Simulation summary

According to LDA, polar orthorhombic (Pca21) ZrO2 with Y on 12.5% of the cation sites and compensating vacancies on 3.12% of the O sites ((001) film at 0% biaxial strain, one quasi-random Zr28Y4O62 cell) (remark: not checked against measurements; a more distorted form of the stress-free polar phase is lower) has a unit-cell parameter a of 5.220 angstrom, a cell parameter b of 5.056 angstrom and a unit-cell parameter c of 5.102 angstrom.
At the PBEsol level, the band of the O-H stretch of OH bonded to Hf and Si (one mode per cell) at the reacting site before the step Hf-O-H* + Zr(NMe2)4 → Hf-O-Zr(NMe2)3* + HNMe2 (earlier: HfCl4 binds at O-H and loses Cl as HCl, then H2O replaces the grafted group's Cl with OH, releasing HCl (three times)) on OH-terminated α-cristobalite SiO₂(101) with 4.9 single Si-OH groups per nm² (1.6 nm² per periodic cell) (remark: such values missed their lab check in r2SCAN+rVV10) shows a harmonic vibrational wavenumber ν̃ of 3541 cm⁻¹.
At the r2SCAN+rVV10 level, a supported Fe_5 cluster on bare WC(0001), W-terminated (no chemical reaction with the support) (remark: this method missed its lab check) shows an energy of the heaped or upright form relative to the flat-lying form of 1.47 eV.
According to PBEsol (partly with r2SCAN force constants) + T-matrix and Boltzmann transport, Ag on the Al site in 2H-AlN (q = +1, S = 3/2, without phonon–carrier scattering, n_def = 1×10²⁰ cm⁻³) (remark: the same calculation in r2SCAN missed its lab check on dopants that give free carriers; the defect's scattering is probably a little low; leaves out scattering by the defect's spin or reorientation; from a small supercell, whose images affect the defect strongly) has an average rate of phonon scattering by defects at 2 THz of 5.9 ns⁻¹, an average rate of phonon scattering by defects at 3 THz of 560 ns⁻¹, an average rate of phonon scattering by defects at 4 THz of 99 ns⁻¹, an average rate of phonon scattering by defects at 6 THz of 66 ns⁻¹, an average rate of phonon scattering by defects at 8 THz of 110 ns⁻¹ and an average rate of phonon scattering by defects at 12 THz of 150 ns⁻¹.
At the RPBE ΔSCF on r2SCAN+rVV10 geometries level, a surface Mo atom (bonded to 10 Mo, and to C of the adsorbate; 0.1 Å above the adsorbate-free surface's top heavy atom; one of 2 alike) beside intact adsorbed CH2 on bare (110)-oriented molybdenum surface (surface concentration Γ = 0.89 nm⁻²) shows a Mo 3d5/2 BE (vs. EF, one-point calibration to experiment) of 227.76 eV and a Mo 3d5/2 relative binding energy (substrate line set to zero) of -0.14 eV.
At the r2SCAN level, interstitial Co in amorphous Na₂Si₂O₅ (q = +2 e, averaged over the simulation cells) (remark: not checked against measurements; a learned potential made the glass; a lower path may be missing) shows an energy barrier to migrate 10 Å from the most stable site of 2.08 eV.
At the ωB97M-V/SMD//B3LYP-D4 level, the first transition state in the aqueous oxidation of the Si-Si bond of SiF2-Si on an edge of a ten-atom cage cut from silicon and capped with H, as on a (100) face (a cluster model of silicon) by H2O2 with HF (3 further explicit waters, etchant at 1 mol/L, its parts already together, multistep oxidation; at this point: Si-O forms and H transfer) shows a Wiberg bond order (WBO) of the silicon–silicon bond to the leaving group of 0.90, an IAO net charge q(Si) of the central atom of 1.18 e, an IAO charge on the leaving Si of -0.04 e and a Wiberg index of the developing Si···O bond of 0.35.
According to LAK on r2SCAN geometries, a Ga atom (bonded to 4 O; 3.12 Å from the defect) at interstitial H (charge +1; as a hydroxyl; nearest metals Ga at 2.4 Å, Zn at 2.5 Å, Ga at 3.1 Å, Ga at 3.2 Å and Ga at 3.3 Å) in In-Ga-Zn oxide (amorphous, 1:4:1 metal atomic ratio) (remark: such values missed their lab check; a learned potential made the glass; includes a lasting rearrangement of the glass) has a NQCC C_Q for Ga-71 of -18.2 MHz.